DFT results

With PBEsol, we obtain for Pca2₁ HfO2 with 6.25% Ce on the cation sites ((001) film at +3% biaxial strain, one quasi-random Hf30Ce2O64 cell, single domain, axis 1 the long one and 3 along the polarization as counted from fluorite) (remark: not checked against measurements) an elastic constant C44 of 80 GPa, an elastic constant C55 of 46 GPa and an elastic constant C66 of 86 GPa.
Calculations on polar orthorhombic (Pca21) HfO2 with uncompensated vacancies on 3.12% of the O sites ((111) film at -2% biaxial strain, Hf32O62 cell, single domain, axis 1 the long one and 3 along the polarization as counted from fluorite) with r2SCAN+rVV10 (remark: not checked against measurements) yield an elastic constant C44 of 102 GPa, an elastic constant C55 of 110 GPa and an elastic constant C66 of 152 GPa.